Simulation summary

Within r²SCAN+rVV10 on rev-vdW-DF2 geometries, an ordered monolayer of the carboxylic acid C19H38O2 (R-COOH → RCOO* + ½ H2, R = octadecyl) on bare Ta(110) surface (remark: this kind of calculation missed its lab check; at one density or more, a carboxylate has bent over, and binds through its carbon too) is found to have a coverage Γ of lowest E per molecule (tested at 3.72, 4.35 and 5.21) of 4.35 molecules/nm².
An O atom (bonded to 2 In and 1 Ga; 3.81 Å from the defect) at an O vacancy holding one H (charge +1; as H on metal; the missing O was bonded to 1 Ga and 2 Zn; nearest metals Ga at 1.8 Å, Zn at 2.1 Å, Zn at 2.8 Å, In at 3.1 Å and Ga at 3.7 Å) in amorphous InGaZnO4 with a low mass density of 4.75 g cm⁻³ was studied in LAK on r²SCAN geometries (remark: such values missed their lab check; a learned potential made the glass; the sign means little, as η is near 1), where its ¹⁷O quadrupolar coupling constant C_Q equals -3.88 MHz.
the reaction Ru(Me-amd)* → Ru* + Me-amd* on Ru(0001) (Me-amd: N,N'-dimethylacetamidinate) was studied in optB88-vdW//rev-vdW-DF2 (remark: the same calculation in rev-vdW-DF2 missed its lab check), where its transition-state energy relative to the adsorbed reactant equals 0.22 eV.
Within scalar-relativistic CCSD(T), an isolated pair of neutral Sb and Tl atoms (lowest electronic state found, spin-unrestricted) (remark: unlike r2SCAN's) is found to have a net number of unpaired spins at a separation of 2.2 Å of 0.00.
Within HSE06 on r²SCAN geometries, an O atom (neighbours Zn at 1.95 Å (which has 3 O), In at 2.17 Å (6 O), In at 2.20 Å (6 O), In at 2.23 Å (6 O); 2.58 Å from the defect) at interstitial H (charge 0; as H on metal; nearest metals Zn at 1.7 Å, Zn at 1.8 Å, Zn at 3.0 Å, In at 3.6 Å and In at 3.7 Å) in amorphous In-Ga-Zn oxide (In:Ga:Zn = 3:1:2) (remark: a learned potential made the glass; the structure isn't a minimum in HSE06; this form is never the stable one in HSE06) is found to have an A_iso(¹⁷O) of -15.9 MHz, a principal ¹⁷O hyperfine coupling constant of smallest magnitude of 4.4 MHz, a ¹⁷O hyperfine principal value (intermediate in magnitude) of 4.5 MHz and a principal ¹⁷O HFCC (largest in magnitude) of -56.4 MHz.
polar orthorhombic (Pca21) HfO2 with Mg on 6.25% of the cation sites and compensating vacancies on 3.12% of the O sites (stress-free, one quasi-random Hf30Mg2O62 cell) was studied in HSE06 (remark: not checked against measurements), where its unit-cell dimension a equals 5.219 Å, its b lattice parameter equals 5.039 Å and its c lattice parameter equals 5.075 Å.
an interstitial Ga atom in amorphous hydrogenated silicon nitride, a-SiN:H, containing 20 at.% H (charge +2, Fermi level at the gap centre, ⟨lowest-energy site⟩ averaged over the simulation cells) was studied in DD-PBE0 on r²SCAN geometries (remark: not checked against measurements; the glass is a bond-switching model; charge or spin leaves the guest in some cells; the guest binds to a flaw of the glass in some cells), where its E_sol (ref. free Ga atom) equals 0.28 eV.
Within LC-ωPBE-D3(BJ)/SMD//B3LYP-D4, the aqueous SiH2(OH)-Ge(GeH3)3 + HF2⁻ reaction (Si–Ge cleavage, SiGe cluster model) (1 M etchant, 3 more waters treated explicitly, associative channel) (remark: this method missed its lab check; in ωB97M-V/SMD it lies below a neighboring minimum, so is no barrier from that side; the vibrations don't confirm a saddle) is found to have a Gibbs free energy change ΔG on going from the separated reactants to the second TS (Si–Ge scission) at 25 °C of 61.2 kJ/mol.
Within HSE06-D3(BJ)//r²SCAN+rVV10, the reaction [C6H6N]* + MoCl5 → Cl* + [C6H6N]MoCl4 at a full inhibitor layer of aniline (bound by aniline + OH* → C6H6N* + H2O; 4.2 per nm²) on amorphous HfO2 with 6.7 OH/nm² (simulation cell cross-section 1.19 nm²) (remark: not checked against measurements; one patch of a glass that a learned potential made) is found to have a reaction energy to the adsorbed products, relative to the separated reactants of -2.03 eV.
Within PBEsol, polar Pca2₁ HfO2 containing Ca on 3.12% of cation sites together with compensating O-site vacancies on 1.56% of O sites ((001) film, ε_xx = ε_yy = +2%, single SQS cell (Hf31CaO63)) (remark: not checked against measurements) is found to have a mean strain-clamped static permittivity, electronic plus ionic of 24.8, an out-of-plane static dielectric constant at fixed strain of 25.1, an orientationally averaged ε_∞ of 5.06, a static dielectric constant along the long a axis at fixed strain of 21.5, a static relative permittivity ε_r along the b axis at constant strain of 27.9 and an ε_c at fixed strain (static, polar axis) of 25.1.
The reaction O-SiHCl2* + H → O-SiHCl* + HCl (ligand's removal by a hydrogen atom; following O-H* + SiHCl3 → O-SiHCl2* + HCl; the grafted Si is bonded to one O of the surface) on α-cristobalite SiO2(101) surface with 4.9 single silanol groups/nm² (slab area 1.63 nm² per cell) was studied in rev-vdW-DF2//r²SCAN+rVV10 (remark: not checked against measurements), where its reaction energy from separated reactants to separated products equals 0.16 eV, its ΔE_rxn from separated reactants to products still adsorbed on the surface equals -0.20 eV and its energy of desorption of the volatile reaction product equals 0.36 eV.
the aqueous Si(GeH3)(OH)2-GeH3 + HF2⁻ reaction (Si–Ge cleavage, SiGe cluster model) (1 M etchant, 3 more waters treated explicitly, associative channel) was studied in ωB97M-V/SMD//B3LYP-D4 (remark: this method missed its lab check; ωB97M-V's barriers for Ge and SiGe are far above those from measured etch rates), where its free energy of activation ΔG_act (25 °C, max. rise from reactants or any prior minimum) equals 50.9 kJ/mol, its base-10 logarithm of the per-bond Eyring rate in s⁻¹ at 25 °C and an etchant concentration of 1 mol L⁻¹ equals 3.9 and its log10 of the bimolecular Eyring rate constant per bond (L mol⁻¹ s⁻¹, 25 °C, dilute limit) equals 3.9.